Calculations on cubic MgRhNiIn (110) (F-43m, No. 216) (film 6.6 angstroms in thickness) with vdW-DF3-opt1 yield a work function of 4.47 eV.
With HSE06, we obtain for the (110) surface of AuGa (Pnma) (7.8 Å film) a work function of 4.33 eV.
With r²SCAN, we obtain for tetragonal Y2Pd2In (100) (P4/mbm, No. 127) (film 3.8 angstroms in thickness) a work function of 3.22 eV.
Calculations on orthorhombic Sc5HfZn6 (010) (Cmmm, No. 65) (film 7.0 angstroms in thickness) with mBEEF yield a work function of 3.98 eV.
With r²SCAN, we obtain for a (111) film of YbIn3 (about 8 Å thick, with Pb for the outermost In) (remark: doubtful) a work function of 3.75 eV.
With HSE06, we obtain for hexagonal Y3PtAl3Si2 (10-10) (P-62m, No. 189) (film 11.8 angstroms in thickness) a work function of 2.98 eV.
With r²SCAN+D3(BJ), we obtain for hexagonal Sr3IrN3 (0001) (P6_3/m, No. 176) (film 5.2 angstroms in thickness) a work function of 2.67 eV.
With r²SCAN+D3(BJ), we obtain for a sheet of rhombohedral SnHgSe2 (R3m, No. 160) (2L) (remark: doubtful) a work function of 4.25 eV.
With PBEsol, we obtain for rhombohedral Mg2YPd4Al (11-20) (R-3m, No. 166) (film 9.0 angstroms in thickness) a work function of 3.94 eV.
With HSE06, we obtain for a (101) film of Zr5Ga3 (thickness ≈ 7 Å, Al substituted for the outermost Ga) a work function of 3.76 eV.
Calculations on a (110) film of Sr2PdAg (thickness ≈ 13 Å, Li substituted for the outermost Ag) with HSE06 yield a work function of 2.60 eV.
Calculations on the (010) surface of TiW2AgAl5 (Fmm2) (13.5 Å film) with WC yield a work function of 4.32 eV.
With PBEsol, we obtain for monoclinic SnSe3 (010) (P2_1/m, No. 11) (film 8.2 angstroms in thickness) a work function of 5.03 eV.
With HSE06, we obtain for the (110) surface of Rh2NiAl3 (P4/mmm) (8.4 Å film) a work function of 4.81 eV.
With LDA, we obtain for a (101) film of Ti2WSi2 (thickness t ≈ 11 Å (ordered-cell indices), Nb substitution at the outermost Ti sites) a work function of 4.24 eV.
Calculations on the (10-10) surface of TiMoSi (P-62m) (11.9 Å film) with r²SCAN yield a work function of 4.25 eV.
Calculations on hexagonal Sc3RuAl3Sn2 (10-10) (P-62m, No. 189) (film 18.0 angstroms in thickness) with r²SCAN+rVV10 yield a work function of 3.68 eV.
Calculations on a (100) film of V4Rh5 (film thickness ~8 Å, {110}-oriented with respect to the parent cubic axes, Ir in place of the outermost Rh) with HSE06 yield a work function of 4.54 eV.
With r²SCAN, we obtain for a (101) film of Ca2LaAu2 (thickness t ≈ 8 Å (ordered-cell indices), Sr substitution at the outermost Ca sites) a work function of 2.73 eV.
Calculations on a (100) film of Pd5Au7 (about 13 Å thick ({10-12} on the underlying hexagonal axes), with Ni for the outermost Au) with HISS yield a work function of 4.89 eV.
With PBEsol, we obtain for orthorhombic MgCoAs (110) (Pnma, No. 62) (film 5.0 angstroms in thickness) a work function of 4.13 eV.
Calculations on monoclinic CoSe2 (100) (C2/m, No. 12) (film 8.8 angstroms in thickness) with PBEsol yield a work function of 5.13 eV.
Calculations on rhombohedral Ba2MgAu6Si (10-10) (R-3m, No. 166) (film 7.8 angstroms in thickness) with HSEsol yield a work function of 3.58 eV.
With MGGAC, we obtain for a (010) film of Hf3Pd2NiGaAl2 (~12 Å thick ({10-10} of the parent hexagonal lattice)) a work function of 4.21 eV.